Computed values

Yb5Rh4Ge10 (space group P4/mbm) by r2SCAN → volume 18.9 Å³/atom
cubic K2LaReO6 (space group Fm-3m, no. 225) by r2SCAN → electron density of states mass 2.4 m_e, effective density of conduction states at 300 K 9.1e+19 per cm³, distance to the next conduction band 0.58 eV, hole mass 2.8 m_e, hole density of states mass 11 m_e, effective density of valence states at 300 K 8.9e+20 per cm³
rhombohedral Ba3Cu2Al7 (space group R-3m, no. 166) by r2SCAN → absorption of a small sphere in water (400 to 700 nm) 16 μm²/μm³, absorption of a small sphere in water (700 to 1350 nm) 4.9 μm²/μm³
orthorhombic ytterbium(II) borohydride (space group Fddd, no. 70) by r2SCAN → formation energy -0.39 eV/atom
tetragonal LaAuGa5 (space group P4/mmm, no. 123) by r2SCAN → colour CIELAB (L*) 87, colour CIELAB (a*) -1, colour CIELAB (b*) 4, colour CIELAB (C*) 4
cubic CePt3 (space group Pm-3m, no. 221) by r2SCAN → states at the Fermi level 0.51 per eV per atom
Cm2Br5 (space group P21/m) by r2SCAN+rVV10 → mean Bader basin volume (Cm) 21.5 Å³, mean Bader basin volume (Br) 33.0 Å³
Zr3TiCo8 (space group R3m) by r2SCAN → resistivity times mean free path along worst axis 20.3 ×10⁻¹⁶ Ω m², spin polarisation of current 50 %